With r²SCAN, we obtain for Ga6LaNi (P4/mmm) (remark: metallic, and in good metals electrons carry most of the heat) a Pugh ratio (K/G) of 1.99, a longitudinal speed of sound of 4.60 km s⁻¹, a shear sound velocity of 2.53 km s⁻¹, an average sound velocity of 2.82 km s⁻¹, a ΘD of 320 K and a κ_min of 0.78 W/mK.